Computed values

- amorphous mixed oxide of indium, gallium and zinc in the atomic proportions 2:3:1, O atom (bonded to 1 In and 2 Ga; 2.99 Å from the defect) at interstitial H (charge -1; as H on metal; nearest metals Ga at 1.7 Å, Zn at 1.7 Å, Ga at 2.5 Å, In at 3.5 Å and In at 3.6 Å): DFT (r2SCAN) (remark: such values missed their lab check; a learned potential made the glass; usually not the lowest form at this charge; includes a lasting rearrangement of the glass; the sign means little, as η is near 1) quadrupole coupling C_Q of ¹⁷O 4.28 MHz, field-gradient asymmetry η 0.93